Simulation summary

Formula & Space group & Case & Method & Remark & Result \\
\hline
tetragonal Ge$_3$Si(110) slab & I-42d, no. 122 & slab thickness 11.9 Å, H-passivated & r²SCAN+D3(BJ) & - & valence band maximum below the vacuum level 4.5 eV \\
Ca2TiPd3Sb4 & C222 & - & MS-B86bl & - & density of states N(E) averaged over approximately E$_F$ ± 0.4 eV 0.400 states/eV per atom; spin polarization ratio near the Fermi energy 18.63 %; maximum spin magnetic moment on a single atom 0.487 Bohr magnetons \\
orthorhombic Sr$_4$MgZn$_3$ & Pmm2, no. 25 & V$_{Zn}^{0}$ (7-fold site), 32-atom supercell & r²SCAN & - & density of states N(E) averaged over approximately E$_F$ ± 0.4 eV 0.850 states/eV per atom \\
tetragonal Y$_5$Pt$_2$Ag & I4/mcm, no. 140 & Y$_{Ag}^{0}$, 32-atom supercell & HSEsol & - & density of states N(E) averaged over approximately E$_F$ ± 0.4 eV 0.820 states/eV per atom \\
monoclinic Ge$_2$SiC & Pm, no. 6 & V$_{Ge}^{0}$ (site 2 of 6), pure-element reservoirs, 24-atom supercell & LDA & doubtful: it includes the strain energy of another functional's geometry & defect formation enthalpy ΔH$_f$ 0.7 eV \\
rhombohedral SrZn$_3$ & R-3m, no. 166 & - & MACE-MPA-0 (machine-learned potential) & - & softest optical mode frequency at q = 0 (negative if unstable) 53.33 cm⁻¹ \\
hexagonal perovskite NaBa$_3$Ru$_2$O$_9$ & - & Sb$_{Ru}$, 1 of 4 replaced & r²SCAN+rVV10 & not the ground state & calculated maximum bandgap in the neighbourhood of the Fermi energy 0.586 eV; calculated energy gap between occupied and unoccupied states 0.000 eV \\
BaAuIn2Si & I4mm & (100) surface, 4.6 Å film & GGA-PBEsol & - & density of states N(E) averaged over approximately E$_F$ ± 0.2 eV 0.554 states/eV per atom \\